MACE-MPA-0 (machine-learned potential) run on NaCu4O4 (P-3m1) finished: volume = 12 Å³ per atom
DFT (PBEsol) run on V2MnCo (P4/mmm), (110) surface, 6.1 Å film finished: work function = 4.8 eV
PBE0@PBE run on zinc-blende indium(III) phosphide (1 1 0) surface, 10.5 Å slab finished: electron affinity = 3.6 eV; vs measured: electron affinity = 4.38 eV (single crystal, (110) face, photoelectric threshold minus gap)
DFT (PBE) run on SrInAl2Sb (P3m1), (11-20) surface, 6.8 Å film finished: theoretical band gap = 0.0 eV
RPBE run on SnSiC2 (P3m1, no. 156), neutral Sn antisite on the Si site (site 1 of 2), periodic cell with 32 atoms finished: theoretical widest gap near the Fermi level = 1.242 eV, theoretical gap between filled and empty levels = 1.242 eV
DFT (PBEsol) run on GaBSb2 (P-4m2, no. 115), neutral B self-interstitial, 32-atom host supercell, chemical potentials taken from the elemental phases finished: formation energy = 2.2 eV
DFT (PBE) run on Sc2InGaO6 (R3), Al substituting for Ga, 1 in 4 (remark: doubtful: it includes the strain energy of another functional's geometry) finished: substitution energy = -2.9 eV
r2SCAN+D3(BJ) run on Sb2As2Se3Te3 (Cm, no. 8), Bi replacing Se (site 1 of 3), substituted fraction x = 1/9 (remark: doubtful: it includes the strain energy of another functional's geometry) finished: substitution energy = 1.6 eV